Relaxed structures from a DFT study of Zr at the Σ19 (116)[1-10] symmetric tilt grain boundary in bcc Mo

They can include metastable forms and reference structures, such as a clean host or a free molecule. Learned potentials proposed many of the starting structures, and made any amorphous part.

A slab (Mo107Zr), relaxed in r2SCAN with the first 14 atoms held:
108
Lattice="4.4559 6.867 0 -4.4559 6.867 0 0 0 39.98" pbc="T T F"
Mo -1.113 6.954 18.646
Mo 3.343 6.954 18.646
Mo 1.115 4.88 19.193
Mo 1.115 11.747 19.193
Mo -1.113 2.616 19.312
Mo -1.113 9.483 19.312
Mo 1.115 2.745 20.704
Mo -1.113 4.949 20.741
Mo 1.115 9.612 20.704
Mo -1.113 11.816 20.741
Mo -3.341 7.062 21.288
Mo 1.115 7.062 21.288
Mo -1.113 2.389 22.086
Mo -1.113 9.256 22.086
Mo -1.113 4.178 6.501
Mo -1.113 11.045 6.501
Mo 1.115 1.933 6.999
Mo 1.115 8.8 6.999
Mo -1.113 6.524 7.424
Mo 3.343 6.524 7.424
Mo 1.115 4.433 7.796
Mo 1.115 11.3 7.796
Mo -1.113 2.315 8.276
Mo -1.113 9.182 8.276
Mo -3.341 7.002 8.816
Mo 1.115 7.002 8.816
Mo -1.113 4.842 9.397
Mo -1.113 11.709 9.397
Mo 1.115 2.675 9.897
Mo 1.115 9.542 9.897
Mo -1.113 7.362 10.406
Mo 3.343 7.362 10.406
Mo -3.341 5.19 10.884
Mo 1.115 5.19 10.884
Mo -1.113 3.011 11.396
Mo -1.113 9.878 11.396
Mo -3.341 7.71 11.908
Mo 1.115 7.71 11.908
Mo -1.113 5.549 12.44
Mo 3.343 5.549 12.44
Mo 1.115 3.388 12.954
Mo 1.115 10.254 12.954
Mo -1.113 8.076 13.436
Mo 3.343 8.076 13.436
Mo -3.341 5.917 13.975
Mo 1.115 5.917 13.975
Mo -1.113 3.744 14.47
Mo -1.113 10.611 14.47
Mo -3.341 8.431 14.959
Mo 1.115 8.431 14.959
Mo -1.113 6.266 15.511
Mo 3.343 6.266 15.511
Mo 1.115 4.112 16.024
Mo 1.115 10.979 16.023
Mo -1.113 1.9 16.449
Mo -1.113 8.767 16.449
Mo -3.341 6.628 17.087
Mo 1.115 6.628 17.088
Mo -1.113 4.501 17.548
Mo -1.113 11.368 17.548
Mo 1.115 2.259 17.933
Mo 1.115 9.126 17.933
Mo 1.115 4.636 22.432
Mo 1.115 11.502 22.432
Mo -1.114 6.749 22.869
Mo 3.344 6.749 22.869
Mo 1.115 2.023 23.545
Mo 1.115 8.888 23.541
Mo -1.114 4.238 23.959
Mo -1.112 11.105 23.959
Mo -3.341 6.387 24.462
Mo 1.115 6.386 24.464
Mo -1.113 8.548 25.035
Mo 3.343 8.548 25.035
Mo 1.115 3.864 25.509
Mo 1.115 10.731 25.511
Mo -1.113 6.038 25.996
Mo 3.342 6.037 25.996
Mo -3.341 8.193 26.544
Mo 1.115 8.194 26.535
Mo -1.111 3.502 27.027
Mo -1.116 10.369 27.027
Mo -3.341 5.663 27.549
Mo 1.115 5.671 27.559
Mo -1.116 7.822 28.076
Mo 3.345 7.822 28.076
Mo 1.115 3.131 28.581
Mo 1.115 9.988 28.585
Mo -1.114 5.309 29.081
Mo 3.343 5.309 29.081
Mo -3.341 7.48 29.577
Mo 1.115 7.47 29.554
Mo -1.115 2.774 30.084
Mo -1.112 9.641 30.084
Mo 1.115 11.82 30.607
Mo 1.115 4.949 30.654
Mo -1.119 7.095 31.159
Mo 3.348 7.095 31.159
Mo 1.115 2.392 31.667
Mo 1.115 9.249 31.672
Mo -1.126 4.562 32.145
Mo -1.101 11.429 32.145
Mo -3.341 6.644 32.545
Mo 1.115 6.702 32.522
Mo -1.083 2.246 33.028
Mo -1.144 9.113 33.028
Mo 1.114 10.976 33.463
Zr 1.114 4.187 33.802

A slab (Mo108Zr), relaxed in r2SCAN with the first 14 atoms held:
109
Lattice="4.4559 6.867 0 -4.4559 6.867 0 0 0 39.98" pbc="T T F"
Mo -1.113 6.954 18.646
Mo 3.343 6.954 18.646
Mo 1.115 4.88 19.193
Mo 1.115 11.747 19.193
Mo -1.113 2.616 19.312
Mo -1.113 9.483 19.312
Mo 1.115 2.745 20.704
Mo -1.113 4.949 20.741
Mo 1.115 9.612 20.704
Mo -1.113 11.816 20.741
Mo -3.341 7.062 21.288
Mo 1.115 7.062 21.288
Mo -1.113 2.389 22.086
Mo -1.113 9.256 22.086
Mo -1.113 4.182 6.503
Mo -1.113 11.049 6.503
Mo 1.115 1.938 7.001
Mo 1.115 8.805 7.001
Mo -1.113 6.528 7.425
Mo 3.343 6.528 7.425
Mo 1.115 4.437 7.798
Mo 1.115 11.304 7.798
Mo -1.113 2.319 8.277
Mo -1.113 9.186 8.277
Mo -3.341 7.006 8.817
Mo 1.115 7.006 8.817
Mo -1.113 4.846 9.399
Mo -1.113 11.713 9.399
Mo 1.115 2.678 9.899
Mo 1.115 9.545 9.899
Mo -1.113 7.366 10.408
Mo 3.343 7.366 10.408
Mo -3.341 5.194 10.886
Mo 1.115 5.194 10.886
Mo -1.113 3.015 11.397
Mo -1.113 9.882 11.397
Mo -3.341 7.713 11.909
Mo 1.115 7.713 11.909
Mo -1.113 5.552 12.441
Mo 3.343 5.552 12.441
Mo 1.115 3.391 12.955
Mo 1.115 10.258 12.955
Mo -1.113 8.079 13.437
Mo 3.343 8.079 13.437
Mo -3.341 5.92 13.976
Mo 1.115 5.92 13.976
Mo -1.113 3.747 14.47
Mo -1.113 10.614 14.471
Mo -3.341 8.434 14.96
Mo 1.115 8.434 14.96
Mo -1.113 6.268 15.512
Mo 3.343 6.268 15.512
Mo 1.115 4.114 16.024
Mo 1.115 10.981 16.024
Mo -1.113 1.902 16.449
Mo -1.113 8.769 16.449
Mo -3.341 6.629 17.088
Mo 1.115 6.629 17.088
Mo -1.113 4.502 17.548
Mo -1.113 11.369 17.548
Mo 1.115 2.26 17.934
Mo 1.115 9.127 17.934
Mo 1.115 4.636 22.433
Mo 1.115 11.503 22.433
Mo -1.113 6.746 22.874
Mo 3.343 6.747 22.876
Mo 1.115 2.019 23.544
Mo 1.114 8.886 23.544
Mo -1.113 4.235 23.962
Mo -1.113 11.103 23.959
Mo -3.341 6.385 24.46
Mo 1.114 6.385 24.46
Mo -1.114 8.544 25.03
Mo 3.342 8.545 25.033
Mo 1.114 3.864 25.514
Mo 1.114 10.731 25.514
Mo -1.114 6.033 25.999
Mo 3.342 6.035 26.003
Mo -3.343 8.191 26.547
Mo 1.115 8.191 26.547
Mo -1.114 3.503 27.035
Mo -1.114 10.372 27.025
Mo -3.344 5.662 27.54
Mo 1.115 5.662 27.54
Mo -1.114 7.827 28.074
Mo 3.342 7.825 28.076
Mo 1.113 3.126 28.583
Mo 1.115 9.993 28.583
Mo -1.114 5.299 29.095
Mo 3.342 5.301 29.096
Mo -3.34 7.478 29.588
Mo 1.111 7.478 29.588
Mo -1.114 2.782 30.096
Mo -1.114 9.66 30.073
Mo 1.108 4.942 30.581
Mo 1.119 11.809 30.581
Mo -1.114 7.117 31.157
Mo 3.341 7.105 31.167
Mo 1.132 2.406 31.688
Mo 1.095 9.273 31.688
Mo -1.114 4.564 32.178
Mo -1.114 11.404 32.177
Mo -3.341 6.681 32.631
Mo 1.112 6.681 32.631
Mo -1.114 2.01 33.022
Mo -1.115 8.842 32.987
Mo 1.059 4.335 33.49
Mo 1.168 11.201 33.489
Zr 3.341 6.368 34.265

A slab (Mo108Zr), relaxed in r2SCAN with the first 14 atoms held:
109
Lattice="4.4559 6.867 0 -4.4559 6.867 0 0 0 39.98" pbc="T T F"
Mo -1.113 6.954 18.646
Mo 3.343 6.954 18.646
Mo 1.115 4.88 19.193
Mo 1.115 11.747 19.193
Mo -1.113 2.616 19.312
Mo -1.113 9.483 19.312
Mo 1.115 2.745 20.704
Mo -1.113 4.949 20.741
Mo 1.115 9.612 20.704
Mo -1.113 11.816 20.741
Mo -3.341 7.062 21.288
Mo 1.115 7.062 21.288
Mo -1.113 2.389 22.086
Mo -1.113 9.256 22.086
Mo 1.387 6.348 5.943
Mo -1.217 3.826 6.466
Mo -1.009 10.893 6.494
Mo 1.172 8.669 6.89
Mo 1.11 2.153 6.967
Zr -1.206 6.637 7.007
Mo 3.356 6.577 7.317
Mo 1.091 4.521 7.785
Mo 1.139 11.299 7.824
Mo -1.101 2.295 8.346
Mo -1.13 9.202 8.316
Mo -3.366 7.013 8.861
Mo 1.116 7.008 8.867
Mo -1.116 4.826 9.375
Mo -1.113 11.696 9.377
Mo 1.124 2.675 9.926
Mo 1.108 9.514 9.887
Mo -1.13 7.335 10.346
Mo 3.353 7.347 10.397
Mo -3.344 5.185 10.893
Mo 1.111 5.184 10.888
Mo -1.116 3.02 11.398
Mo -1.115 9.877 11.406
Mo -3.34 7.722 11.925
Mo 1.112 7.712 11.931
Mo 3.344 5.55 12.429
Mo -1.117 5.556 12.433
Mo 1.115 10.252 12.945
Mo 1.114 3.396 12.959
Mo -1.116 8.071 13.424
Mo 3.344 8.071 13.437
Mo -3.34 5.914 13.981
Mo 1.112 5.918 13.98
Mo -1.114 3.743 14.467
Mo -1.114 10.609 14.472
Mo -3.341 8.432 14.969
Mo 1.113 8.434 14.97
Mo -1.113 6.267 15.509
Mo 3.342 6.267 15.507
Mo 1.115 4.113 16.028
Mo 1.115 10.981 16.023
Mo -1.115 1.901 16.448
Mo -1.112 8.767 16.444
Mo -3.341 6.628 17.091
Mo 1.116 6.628 17.089
Mo -1.114 4.502 17.547
Mo -1.113 11.369 17.549
Mo 1.115 2.258 17.938
Mo 1.115 9.126 17.937
Mo 1.115 4.636 22.433
Mo 1.115 11.503 22.432
Mo -1.113 6.748 22.875
Mo 3.343 6.748 22.876
Mo 1.115 2.021 23.544
Mo 1.115 8.888 23.544
Mo -1.113 4.237 23.96
Mo -1.113 11.104 23.96
Mo -3.341 6.386 24.46
Mo 1.115 6.386 24.46
Mo -1.113 8.546 25.033
Mo 3.343 8.546 25.034
Mo 1.115 3.864 25.512
Mo 1.115 10.731 25.512
Mo -1.113 6.035 26.004
Mo 3.343 6.036 26.004
Mo -3.341 8.194 26.546
Mo 1.115 8.194 26.545
Mo -1.113 3.506 27.028
Mo -1.113 10.373 27.028
Mo -3.34 5.667 27.539
Mo 1.115 5.667 27.539
Mo -1.113 7.827 28.076
Mo 3.343 7.827 28.076
Mo 1.115 3.128 28.585
Mo 1.115 9.995 28.585
Mo -1.113 5.307 29.096
Mo 3.343 5.307 29.096
Mo -3.34 7.478 29.575
Mo 1.115 7.478 29.575
Mo -1.113 2.79 30.084
Mo -1.113 9.657 30.084
Mo 1.116 4.958 30.584
Mo 1.115 11.825 30.584
Mo -1.112 7.117 31.166
Mo 3.343 7.117 31.166
Mo 1.115 2.429 31.706
Mo 1.115 9.296 31.706
Mo -1.112 4.549 32.185
Mo -1.112 11.416 32.185
Mo -3.34 6.637 32.557
Mo 1.115 6.638 32.557
Mo -1.112 2.054 32.983
Mo -1.113 8.921 32.983
Mo 1.115 4.292 33.48
Mo 1.115 11.159 33.48
